Calculated properties

[DFT-HSE06] C-on-Si substitution near the interface of a nitrided SiO2 layer on 4H-SiC(11-20), site bonded to 3 C + 1 N, 4H-SiC region, 2.3 Å from interface 1 (remark: one site in one model; one charge is only metastable; this method missed its lab check): (0/-1) charge transition level above the VBM of amorphous SiO2 = 5.98 eV, thermodynamic transition level (0/-1), energy below the conduction band minimum of amorphous SiO2 = 1.49 eV, E_t − E_v (0/-2), 4H-SiC = 3.40 eV, 0/-2 transition level below the CBM of 4H-SiC = -0.27 eV, (0/-2) charge transition level above the VBM of amorphous SiO2 = 5.94 eV, thermodynamic transition level (0/-2), energy below the conduction band minimum of amorphous SiO2 = 1.53 eV
[DFT-HSE06] near-interfacial V_O center in the SiO2 (amorphous)/β-Ga2O3(010) stack, layer: amorphous SiO2, distance from interface 1: 3.1 Å, bonded atoms: 2 Si (remark: one site in one model; a metastable level; a nearby site is lower; a lower state of another sort isn't counted; this method missed its lab check): (+1/0) charge transition level above the VBM of amorphous SiO2 = 1.53 eV, thermodynamic transition level (+1/0), energy below the conduction band minimum of amorphous SiO2 = 5.94 eV